Simulation summary

Lu3HgN in Pm-3m was studied in DFT-PBE, where its formation energy equals -0.93 eV per atom. Hf2CuGaSb2 in P-4m2 was studied in DFT (r2SCAN), where its formation energy equals -0.21 eV per atom. TlGaSe2 in I4/mcm was studied in DFT (r2SCAN), where its formation energy equals -0.68 eV per atom. NbNiPd in Imm2 was studied in DFT (r2SCAN), where its formation energy equals -0.29 eV per atom. Zr2Se5S in Pm was studied in r2SCAN+rVV10, where its formation energy equals -1.28 eV per atom. LuYTaVO8 in C2 was studied in DFT (r2SCAN), where its formation energy equals -3.38 eV per atom. Within r2SCAN+rVV10, Cr5S3Cl4 in P1 is found to have a formation energy of -1.14 eV per atom. Within r2SCAN+rVV10, As2O3 in Fdd2 is found to have a formation energy of -1.24 eV per atom. Experimentally, As4O6 (monoclinic, P21/c) has a formation enthalpy of -313 kcal/mol, or -1.36 eV/atom (298 K). Within DFT (r2SCAN), RuSn2 in I4/mcm is found to have a formation energy of -0.09 eV per atom. TaCo8 in I4/mmm was studied in DFT (r2SCAN), where its formation energy equals 0.04 eV per atom. Within DFT (r2SCAN), SiPN3 in P21 is found to have a formation energy of -0.81 eV per atom. TiO2 in Im-3m was studied in r2SCAN+U, where its formation energy equals -3.14 eV per atom. As measured, TiO2 (rutile, P42/mnm) has a formation enthalpy of -218 kcal/mol (298 K). Within DFT (r2SCAN), CsIr2P2 in I4/mmm is found to have a formation energy of -0.77 eV per atom. (C2H10N2)(Br2)Br2 in C2/c was studied in HSE06+D3, where its formation energy equals -0.40 eV per atom. Within DFT-PBE, hexagonal Gd2O3 in P-3m1 is found to have a formation energy of -3.41 eV per atom. In the lab, Gd2O3 (Ia-3) shows a formation enthalpy of -3.7718 eV/atom (298.15 K). Within DFT-PBE, NbMnSi in P-62m is found to have a formation energy of -0.58 eV per atom. SnP7 in R-3 was studied in DFT (r2SCAN), where its formation energy equals 0.03 eV per atom. NbBrF8 in C2 was studied in r2SCAN+rVV10, where its formation energy equals -2.39 eV per atom. Within r2SCAN+rVV10, CsK2AuO in I4/mcm is found to have a formation energy of -0.79 eV per atom. Within r2SCAN+U, Co3TiO5 in C2 is found to have a formation energy of -1.83 eV per atom. Within DFT (r2SCAN), SrFe2O5 in Pbam is found to have a formation energy of -1.95 eV per atom. CoPSe in Fdd2 was studied in DFT-PBEsol, where its formation energy equals -0.55 eV per atom. LiAg2BiNiO5 in C2/m was studied in r2SCAN+U, where its formation energy equals -1.03 eV per atom. TaO2Br2 in P-1 was studied in r2SCAN+rVV10, where its formation energy equals -2.00 eV per atom. Within DFT (r2SCAN), CdClF in R-3m is found to have a formation energy of -1.85 eV per atom. Within r2SCAN+rVV10, NaC9 in Cmmm is found to have a formation energy of 0.03 eV per atom. Ni3TlSnS2 in R-3m was studied in DFT (r2SCAN), where its formation energy equals -0.35 eV per atom. Within r2SCAN+U+rVV10, VTcBr6 in P31m is found to have a formation energy of -0.84 eV per atom. Within DFT (r2SCAN), Fe3Zn in Cmmm is found to have a formation energy of 0.00 eV per atom. Cs3MnFe2O6 in I-42d was studied in r2SCAN+U, where its formation energy equals -1.77 eV per atom. BaPdP2 in I4/mmm (spin-unpolarized) was studied in DFT (r2SCAN), where its formation energy equals -0.81 eV per atom. RhCu2 in P-3m1 was studied in DFT-PBEsol, where its formation energy equals 0.05 eV per atom.